Simulation summary

Al₂AsBiTe₄ [P2/m, monoclinic]
functional: DFT (PBEsol)
cell volume per atom: 26.5 Å^3/atom

CaGaNi₂ [R-3m, rhombohedral]
functional: DFT (r2SCAN)
formation energy per atom: -0.37 eV/atom